DFT results

W2C (space group No. 162), solute Fe atoms, chemical potentials bounded by the elemental phases or spontaneous vacancy formation, competing compounds not considered by RPBE on r2SCAN geometries (remark: the same calculation in r2SCAN missed its lab check) => equilibrium activation energy for diffusion by the W vacancy mechanism, relative to its most stable site (W-rich limit) 3.79 eV, equilibrium activation energy for diffusion by the W vacancy mechanism, relative to its most stable site (C-rich limit) 3.74 eV
wurtzite AlN with Mg on 25% of the cation sites and Hf on 25% of the cation sites, with the dopants filling whole columns along c, stress-free, Al24Mg12Hf12N48 cell by r2SCAN+rVV10 => CN_eff(Al) 4.0, average bond length l_av of Al 1.902 Å, CN_eff(Mg) 3.9, average bond length l_av of Mg 2.081 Å, CN_eff(Hf) 4.2, average bond length l_av of Hf 2.075 Å